Calculated properties

formula	symmetry	case	method	remark	result
tetragonal (P42/nmc) ZrO2 with S on 3.12% of the anion sites	-	stress-free, Zr32O62S2 cell	r²SCAN	not checked against measurements; the tetragonal cell is distorted, and is tetragonal only on average	shortest lattice parameter of the pseudocubic cell 5.140 angstrom; intermediate pseudocubic lattice constant 5.151 angstrom; longest edge of the pseudocubic cell 5.301 angstrom
amorphous Ga2O3	-	Ga atom (neighbours O at 1.87, 1.87, 1.89 and 1.92 Å; nearest metal Ga at 2.90 Å; 3.04 Å from the defect) at an O vacancy holding one H (charge 0; as H on metal; the missing O was bonded to 3 Ga; nearest metals Ga at 1.9 Å, Ga at 2.0 Å, Ga at 3.0 Å, Ga at 3.0 Å and Ga at 3.0 Å)	LAK on r2SCAN geometries	a learned potential made the glass; this form is never the stable one in HSE06	spin-up minus spin-down s-electron count in the atomic PAW sphere 0.001 electrons; p component of the local spin magnetization in the PAW sphere -0.002 electrons; atomic d spin population ρ_d within the PAW radius 0.001 electrons
amorphous Si3N4 with 4.3 NH2 and 4.3 NH per nm²	-	reaction MoOF4 → MoOF3* + F*, 1.16 nm² cell	HSE06-D3(BJ)//r2SCAN+rVV10	r2SCAN+rVV10 missed its lab check on barriers; its edge-sharing tetrahedra may be unusually reactive; one patch of a glass that a learned potential made; the slab has a lower form	transition-state energy relative to the separated reactants -0.41 eV
gaseous SF2	-	name: sulfur difluoride	ωB97X-D3(BJ)	-	harm. freq. (mode 1/3, ascending) 358 cm⁻¹; harm. freq. (mode 2/3, ascending) 837 cm⁻¹; harm. freq. (mode 3/3, ascending) 868 cm⁻¹
Σ11(113)[1-10] STGB in bcc W	-	-	RPBE	the same calculation in r2SCAN missed its lab check	γ_GB 2.298 J/m2
diamond cubic Si	#227	manganese substitutional, charge -1, spin 2, about Cs symmetry, nucleus: Si with 3 Si at 2.32 to 2.36 Å and 1 Mn at 2.43 Å, 2.43 Å from the atom with the most spin, mean of 2 alike	HSE	may be spin-contaminated	net spin within the atom's Voronoi cell -0.052 electrons; site-projected net spin of s character (PAW sphere) -0.013 electrons; integrated p spin density inside the atomic PAW sphere -0.043 electrons; N_d↑ − N_d↓ in the atom's PAW sphere 0.006 electrons
H3PO4 attack on a Si(NH2)3-NHCH3 cluster representing SiCN with Si–N bond rupture in aqueous medium	-	3 added explicit waters, c(etchant) = 1 mol/L, along the associative path	ωB97M-V/SMD//B3LYP-D4	this method missed its lab check	G_rel of the reactant complex (RC) at 25 °C, with the infinitely separated reactants set to zero -27.9 kJ mol⁻¹; first transition-state free energy with respect to infinitely separated reactants (silicon–oxygen bond formation and hydrogen transfer, 25 °C) -6.2 kJ mol⁻¹; free energy of intermediate 1 (adduct) at 25 °C with respect to the separated reactants -90.3 kJ mol⁻¹; ΔG(separated reactants → TS2) at 25 °C (H transfer) -61.1 kJ mol⁻¹; Gibbs free energy of the second intermediate (adduct) relative to the separated reactants at 25 °C -72.6 kJ mol⁻¹; Gibbs free energy of TS3 (Si-O bond formation) relative to the separated reactants at 25 °C -52.8 kJ mol⁻¹
Al(CH3)3Cl* dissociation to Al(CH3)3* + Cl* at the (0001) surface of ruthenium	-	-	r2SCAN+rVV10//rev-vdW-DF2	the same calculation in rev-vdW-DF2 missed its lab check; a bond is so stretched that an adsorbate may be little more than its pieces; the barrier may be far too high, as the path may not begin at the reactant's lowest pose; further bonds break past the saddle	transition-state energy relative to the adsorbed reactant 1.74 eV
reaction 1/2 [NiCl2]2(g) + 3 SiH3CH3(g) → NiSi2(s) + SiCl2(g) + 3 H2(g) + 3 CH4(g)	-	-	ωB97M-V with measured sublimation enthalpies and rev-vdW-DF2's formation energy of the solid	this method missed its lab check	heat of reaction at 298 K (ΔH) -2.60 eV
a-In–Ga–Zn–O with cation ratio In:Ga:Zn = 1:3:2	-	O atom (neighbours Ga at 1.87 Å (which has 4 O), Ga at 1.89 Å (6 O), In at 2.11 Å (5 O); 2.99 Å from the defect) at an O vacancy holding one H (charge -1; as H on metal; the missing O was bonded to 2 Ga and 1 Zn; nearest metals Zn at 1.9 Å, Ga at 2.0 Å, Ga at 2.7 Å, Ga at 3.2 Å and In at 3.4 Å)	r²SCAN	such values missed their lab check; a learned potential made the glass; metals trap two of the electrons, and in HSE06 such forms are almost never as stable as charge +1	nuclear quadrupole coupling constant C_Q of ¹⁷O 4.94 MHz; EFG asymmetry parameter η 0.22
reaction SnH2(CO)(g) → SnH(CO)(g) + H(g)	-	-	PBE0-D3(BJ)//ωB97X-D3(BJ)	not checked against measurements	bond dissociation energy at 0 K 2.38 eV
amorphous In-Zn oxide (In:Zn = 1:2)	-	nearest metal to an H on metal at an O vacancy holding one H (charge +1)	LAK ΔSCF on r2SCAN geometries	not checked against measurements; a learned potential made the glass; some sites include a lasting rearrangement of the glass	Zn 2p ΔBE spread (1σ over the 5 selected sites that are Zn) 0.20 eV
near-interface N vacancy in Si3N4/Si(111)	-	a-Si3N4, 2.2 Å from interface 2, 3-Si-bonded site, E_F at Si VBM, chemical potential from the N2 molecule	HISS	one site in one model; not checked against measurements	E_form(q = +1) 4.34 eV; E_form(q = 0) 5.59 eV; E_form(q = -1) 5.30 eV
native cobalt oxide, modelled as wurtzite CoO(0001) with 5.7 bridging OH/nm²	-	HfCl4 adsorbed on a full inhibitor layer of aniline (bound by aniline + OH* → C6H6N* + H2O; 3.6 per nm²), 1.40 nm² supercell	transition-state theory on HSE06-D3(BJ)//r2SCAN+rVV10	not checked against measurements; with estimated vibrations	activation energy of non-dissociative desorption at 250 °C (Arrhenius) 2.62 eV; lg(k_des/s⁻¹), molecular desorption, T = 150 °C -13.3; lg(k_des/s⁻¹), molecular desorption, T = 250 °C -7.3; lg(k_des/s⁻¹), molecular desorption, T = 350 °C -3.3
SiMe3(NMe2) adsorbed on amorphous Al2O3 with 7.2 F per nm²	-	coverage 0.90 × 10¹⁴ cm⁻², molecular state	r2SCAN+rVV10	not checked against measurements; one small patch, and a learned potential made the glass; the surface is metastable, as it has a lower form; a bond of the surface opens	adsorption energy (negative if bound) -1.91 eV
EI fragmentation AsH2(NCO) + e⁻ → [NCO]⁺ + AsH2 + 2e⁻ (gas phase)	-	-	PBE0-D3(BJ)//ωB97X-D3(BJ)	not checked against measurements	0 K thermochemical threshold energy 14.89 eV
freestanding (011)-oriented Hf0.5Zr0.5O2 thin film 8 cation layers thick, cut from the ferroelectric orthorhombic Pca2_1 phase	-	[001] polar axis, layer-by-layer Hf/Zr ordering, in-plane lattice vectors relaxed, as-cut reference areas, adsorbate-free, faces assigned by as-cut polarity	LDA on r2SCAN+rVV10 geometries	not checked against measurements	bulk energy difference ΔE, parent phase minus monoclinic (P21/c) phase 43.3 meV per cation
SiC	#186	F dopant on the C sublattice at the Si core of the 30° Shockley partial on the basal plane, 4H polytype, Burgers vector 1/3⟨1-100⟩, line along ⟨11-20⟩, glide plane (0001), core structure: glide set, with its core atoms paired along the line, one defect per 12.3 Å of line	r²SCAN	not checked against measurements	Fermi level above the bulk VBM at which the defect at the core changes between charge states +1 and -1 1.97 eV; charge transition level ε(+3/+1) in the bulk, relative to the VBM 0.74 eV; charge transition level ε(+1/0) in the bulk, relative to the VBM 2.42 eV; charge transition level ε(0/-1) in the bulk, relative to the VBM 2.60 eV
α-cristobalite SiO2(101) with 4.9 single silanols per nm²	-	C atom (in C5MoO5; bonded to O and Mo; C-O 1.15 Å, C-Mo 2.04 Å; one of 4 alike) of the adsorbed product of the step Mo(CO)6 → Mo(CO)5* + CO, coverage 0.61 per nm²	PBEsol ΔSCF on r2SCAN+rVV10 geometries	its lab check passed, but had no case like this; the product may have lower forms	C 1s binding energy (referenced to the vacuum level of the adsorbate-free surface, calibrated to one measured line) 292.27 eV
Al on Hf's site in a stack of monoclinic HfO2(010) between W(110) electrodes	-	3.0 Å off the electrode's outermost plane at interface 1, site: 5 O, 9.4×10¹³ per cm²	r²SCAN	one site in one model; only its sign was checked against measurements	change in electron barrier height, ΔΦ_B,n (positive = higher EWF) 0.06 eV
•Si≡Si3 defect near the Al2O3/Si(001) interface	-	0.5 Å into the Si from interface 2, the lower (001) face of Si against Al2O3, total charge +1, reaction: Si-H + H on an anion → bare Si + H2	HSE	one path at one site in one model; this method missed its lab check	ΔE‡ (forward) 1.99 eV; reverse barrier 0.27 eV; energy difference between final and initial states, E_f − E_i 1.72 eV
gas-phase reaction WF5(NCO)⁻ → WF4(NCO)⁻ + F	-	-	ωB97M-V//ωB97X-D3(BJ)	not checked against measurements	dissociation energy at 0 K 5.46 eV
amorphous In-Ga-Zn oxide (In:Ga:Zn = 2:2:1)	-	In atom (bonded to 5 O at 2.05 to 2.37 Å), defect-free, quenched sample 2	LAK on r2SCAN geometries	such values missed their lab check, which had only other elements; a learned potential made the glass	C_Q(¹¹⁵In) 276 MHz
gaseous Ni(MeCp)H	-	name: hydrido(methylcyclopentadienyl)nickel	ωB97M-V//ωB97X-D3(BJ)	spin-contaminated	ΔE_relax (cation, neutral geometry → cation geometry) -0.48 eV